Calculated properties

crystal, case, theory, remark, favoured charge state with the Fermi level at the valence band edge of monoclinic HfO2 [e], lowest-energy charge state with E_F at the CBM of monoclinic HfO2 [e]
an O vacancy with added 2 H near the interface of monoclinic HfO2(001) on amorphous SiO2, 0.7 Å into the monoclinic HfO2 from interface 1, HSE06, one site in one model; shallow levels aren't counted; the passivant doesn't stay bonded at the defect; a nearby site is lower; a lower state of another sort isn't counted; its depth differs with its charge, 4, -2